Simulation summary

compound, space group, system, functional, remark, result
amorphous InGaZnO4 of low density (5.24 g/cm³), -, "In atom (bonded to 7 O at 2.11 to 2.63 Å), defect-free, quenched sample 2", r²SCAN with semicore states, "such values missed their lab check, which had only other elements; a learned potential made the glass", quadrupole coupling C_Q of ¹¹⁵In 201 MHz
aluminum nitride, "F-43m, no. 216", "slip by 1/2[1-10] on the (111) plane, shuffle-set slip", HSE06 on r²SCAN geometries, not checked against measurements, unstable stacking fault energy (relaxed only along the normal) 2678 mJ/m²
gaseous LaH, -, name: lanthanum monohydride, ωB97X-D3(BJ), -, Hirshfeld charge on the La atom 0.26 e; Hirshfeld charge on the H atom -0.26 e
amorphous InGaZnO_x (In/Ga/Zn molar ratio 2/1/2), -, "Ga atom (bonded to 5 O at 1.86 to 2.15 Å), defect-free, melt-quenched sample 2", r²SCAN with semicore states, such values missed their lab check; a learned potential made the glass, quadrupole coupling C_Q of ⁷¹Ga 7.3 MHz
Si replacing Hf in amorphous HfO₂ between ruthenium (0001) electrodes, -, "site coordinated to 5 O and 3 Ru, 3.0 Å from the electrode's surface plane at interface 1, 10.5×10¹³ cm⁻²", PBEsol, one site in one model; includes another atom's leaving its site; includes a wider rearrangement of the stack; not checked against measurements, formation energy at the electrode's Fermi level (against Si and hcp Hf) 2.09 eV
gaseous TiCl3(NC4H8)⁺, -, "doublet, cation of: trichloro(pyrrolidino)titanium", ωB97X-D3(BJ), the ion is at best metastable, Ti-Cl distance (center to ligand) 2.129 Å; Ti-N distance 2.025 Å; Cl-Ti-Cl angle 114 degrees; smallest Cl-Ti-N angle 103 degrees; largest Cl-Ti-N angle 106 degrees
romarchite (tin monoxide), -, Pt interstitial defect (Ptᵢ), DD-RSH-CAM, a lower state may be missing; a further charge may be stable; this method missed its lab check, only stable charge 0.00 e
"Si(100)-(2×1), with one H on each dimer atom", -, "reaction Si-H* + GeCl4 → Si-GeCl3* + HCl, 1.18 nm² cell", optB88-vdW//r²SCAN+rVV10, not checked against measurements; other bonds change too, reaction energy (from the separated reactants to the adsorbed products) -0.62 eV; reaction energy (from the separated reactants to the separated products) -0.42 eV; desorption energy of the gaseous product 0.20 eV
isolated C⁰–Pd⁰ atom pair, -, "projectile: C, target: Pd at rest, energy: lab frame, scattering: classical, potential: repulsive part, state: lowest found", scalar-relativistic r²SCAN, not checked against measurements, nuclear stopping cross section (at 111 eV) 47.2 eV Å²; nuclear stopping cross section (at 334 eV) 87.6 eV Å²; nuclear stopping cross section (at 1113 eV) 143 eV Å²; nuclear stopping cross section (at 3339 eV) 189 eV Å²
WCl₆/SiH₄/H₂ thermal ALD of WSi₂ (dosed in that order) on Si-terminated t-WSi₂(112) (t = tetragonal), -, "doses: 10 Pa for 2 s then 100 Pa for 10 s then 100 Pa for 10 s, with 5 s purges", a mean-field microkinetic model on optB88-vdW//rev-vdW-DF2 (worse than guessing on published processes), "this model missed its lab check; some by-products' volatility is assumed; saturation is unsure, as dense layers rebuild the surface; no growth of WSi2; that may be false, as this functional puts deposition too far uphill; the amount may depend on the film's assumed reach", net Si growth per cycle (300 °C) 0.00 atoms/nm²; net W growth per cycle (300 °C) 0.00 atoms/nm²
CoSi2, -, "A step (close-packed, with a square microfacet) on the (111) surface, fluorite structure, unreconstructed, terrace ending in a whole Si-Co-Si layer, one layer high, from the vicinal (112) surface with terraces 8.7 Å wide, second lowest-energy edge termination in PBEsol at midway chemical potentials, whose least coordinated atom is Si with 5 neighbours, stoichiometric, for the Co atom with 5 neighbours within 2.76 Å", PBEsol, -, outward displacement from the bulk site (normal to the vicinal surface) -0.01 Å; mean change in its bond lengths from the bulk -1.5 %; centre of its occupied d states (relative to the Fermi level) -1.78 eV
the gas-phase dissociative ionization e⁻ + MoCp2(NH2)2 → MoCp2(NH2)⁺ + NH2 + 2 e⁻, -, -, PBE0-D3(BJ)//ωB97X-D3(BJ), not checked against measurements, thermochemical threshold energy at 0 K 7.16 eV
"diamond(111), with one H on each top C atom", -, surface C atom (bonded to H and 3 C; level with the surface's top heavy atom; one of 16 alike), PBEsol ΔSCF on r²SCAN+rVV10 geometries, -, "core-level C 1s binding energy (from the vacuum level, calibrated to one measured line) 288.47 eV; core-level C 1s binding-energy shift (relative to the substrate's own line) 0.10 eV"
phosphorus atom replacing nickel at the Σ3 [1-10](111) symmetric tilt grain boundary in NiAl of CsCl type, -, "one Ni atom replaced by solute per 0.57 nm² of GB, 2.6 Å from the boundary plane", r2SCAN, not checked against measurements, segregation energy from a substitutional site in bulk NiAl (negative if bound) -0.58 eV
H loss from adsorbed MoO₂(NH₃)Cl to give MoO₂(NH₂)Cl* and H* on β-Mo₂N(001) with Mo/N termination, -, -, optB88-vdW//rev-vdW-DF2, the same calculation in rev-vdW-DF2 missed its lab check, activation barrier from the adsorbed reactant 0.56 eV
bare TiN(100), -, "reaction HfCl4 → HfCl4* (between the inhibitors) at a full inhibitor layer of butanal (bound by butanal → C4H7O* + ½ H2; 5.6 per nm²), less one molecule per cell,, 1.78 nm² cell", r²SCAN+rVV10, not checked against measurements; the top may be a constrained point on the way into the layer, transition-state energy (relative to the separated reactants) -0.32 eV; activation barrier (from the adsorbed state) 0.13 eV
pristine ruthenium (0001) substrate, -, "N atom (bonded to 2 H and N, and to Ru of the surface; one of 2 alike) of intact adsorbed N2H4, adsorbed at an areal density of 0.99/nm²", r²SCAN ΔSCF on r²SCAN+rVV10 geometries, -, "core-level N 1s binding energy (from the Fermi level, calibrated to one measured line) 401.05 eV"
[SbCl₂(OH)₂]⁻ in aqueous solution, -, "seesaw, S = 0", B3LYP-D4/C-PCM with 12 explicit outer waters, -, mean bond length from Sb to Cl 2.713 Å; mean bond length from Sb to hydroxide 2.011 Å; number of hydrogen bonds donated to the outer waters 2; number of hydrogen bonds accepted from the outer waters 6
wurtzite Al₀.₇₅Sc₀.₂₅N doped with 8.33% Y on the cation sites, -, "(0001) film, +2% biaxial strain, one Al₃₂Sc₁₂Y₄N₄₈ SQS, single-domain", LDA, the same calculation in r2SCAN+rVV10 missed its lab check, "piezoelectric constant d33,f of a clamped film (along its normal) 19.62 pm/V"
HF-induced Zr–N bond rupture in the oxidized zirconium nitride surface model Zr(OH)₃-NHZr(OH)₃ under aqueous conditions, -, "3 extra explicit H2O, [etchant] = 1 M, incoming ligand coordinates to the metal first", ωB97M-V/SMD//B3LYP-D4, "this method missed its lab check; the change with temperature is unreliable; rough, as its top isn't a saddle; the metal has fewer neighbors than in many solids, so may react far more easily than its film; the metal may hold too few waters; ωB97M-V's barriers on metals are below measured ones; forms with a further bridge, which can be much lower, were left out", "Gibbs energy barrier at 80 °C (largest rise from the reactants or any minimum reached first) 50.1 kJ/mol; log10 of the Eyring rate per bond in s⁻¹ (80 °C, 1 mol/L of etchant) 5.5"
gas-phase reaction CF4 → CF3 + F, -, -, a collision-limit estimate on r²SCAN-D4//PBE0-D3(BJ), not checked against measurements, log10 of an upper bound on the high-pressure rate constant in s⁻¹ (200 °C) -39.5; log10 of an upper bound on the high-pressure rate constant in s⁻¹ (300 °C) -29.4; log10 of an upper bound on the high-pressure rate constant in s⁻¹ (400 °C) -22.3
bare Cu(111), -, "reaction Hf(NMe2)4 → Hf(NMe2)3* + NMe2* (Hf(NMe2)4 = tetrakis(dimethylamido)hafnium) at a full inhibitor layer of pyrrole (bound by pyrrole → C4H4N* + ½ H2; 4.0 per nm²), less one molecule per cell,, 1.48 nm² cell", rev-vdW-DF2//r²SCAN+rVV10, "not checked against measurements; the inhibitors move aside, over an unknown barrier", reaction energy (from the separated reactants to the adsorbed products) -1.13 eV
the gas-phase ion-pair formation e⁻ + Rh(OH) → Rh⁺ + OH⁻ + e⁻, -, -, r²SCAN-D4//ωB97X-D3(BJ), not checked against measurements; an atom's spin-orbit lowering may be too small, thermochemical threshold energy at 0 K 9.14 eV
the Si-terminated fluorite NiSi2(111) / 14.3 O atoms per nm² / Si-terminated fluorite NiSi2(111) junction, -, "listed from the bottom up, close-packed rows parallel, the two leads aligned", PBEsol + Landauer transport, the same calculation in r2SCAN missed its lab check on sharp joins of pure metals; an idealized interface; a lower structure may exist, specific resistance 7.38 fΩ m²; mean electron reflection probability 81.9 %; Landauer conductance per area 0.1109 ×10¹⁵ S/m²